First-principles data

Q: What does PET-OMat-S (machine-learned potential) give for the Ir-Cu-Al compound IrCuAl$_4$ (space group P4/mmm, tetragonal) (remark: without LO-TO splitting)?
A: The ω$_{max}$(Γ) is 401 cm^-1.

Q: What does GW (G0W0 from PBEsol) give for rock-salt strontium monosulfide?
A: The calculated minimum direct energy gap is 4.466 eV.
Experimentally, SrS (Fm-3m) has a smallest direct gap of 4.83 eV (NaCl structure, 2 K, at X).

Task: estimate the spline MEAM (force field) result for open-framework elemental silicon (Si24) (biaxially strained by -2.25% in the (001) plane).
Answer: E(ε) − E(0) 15.57 meV/atom and mean biaxial stress (tension positive) -5.126 GPa

Task: estimate the PET-MAD-S 1.6 (machine-learned potential) result for yttrium scandium gallium nitride (YSc$_2$GaN$_4$) (space group P4/mmm, tetragonal) (biaxially strained by +1.5% in the (001) plane).
Answer: E(ε) − E(0) 5.122 meV/atom and mean biaxial stress (tension positive) 4.427 GPa

Task: estimate the PBE result for Hg2ZnTe3 (space group Imm2) (+3% uniaxial strain along [010], other dimensions held).
Answer: mean distance to the closest neighbouring atom 2.776 Å, shortest bond length from Te to its first coordination sphere 2.715 Å and d$_{max}$ from Te to its first coordination shell 2.924 Å

Q: What does PBE give for the Mg-Co-Ga compound MgCo$_6$Ga$_6$ (space group P6/mmm, hexagonal)?
A: The total magnetic moment per atom is 0.3 μB per atom.

Task: estimate the HSE06 result for manganese nickel fluoride (MnNi$_3$F$_8$) (space group P2/m, monoclinic) (biaxially strained by -2.4% in the (001) plane).
Answer: total magnetic moment per atom 0.2 μB per atom

Q: What does SevenNet-l3i5 (machine-learned potential) give for InAl3O6 (space group Cm)?
A: The lowest optical phonon frequency at Γ (imaginary shown as negative) is 80.71 cm^-1.

Q: What does PBEsol give for Hf3ZrO8 (space group Amm2) (-1.5% biaxial strain in the (010) plane)?
A: The E(ε) − E(0) is 5.321 meV/atom and the mean biaxial stress (tension positive) is -5.067 GPa.

Q: What does PBE+U give for ordered NiW$_{0.75}$Mo$_{0.25}$O$_4$ (space group C2, monoclinic)?
A: The total magnetic moment per atom is 0.0 μB per atom.

Task: estimate the r2SCAN result for ZrN (zirconium(III) nitride) (space group P6$_3$/mmc, hexagonal) (biaxially strained by +0.8% in the (0001) plane).
Answer: calculated band gap 0.0 eV
Experiment gives unstrained ZrN (NaCl type, Fm-3m) a band gap of 0 eV (a metal, no gap).

Task: estimate the BLYP result for NbFeCo3Cu3 (space group P-4m2).
Answer: total magnetic moment per atom 0.6 μB per atom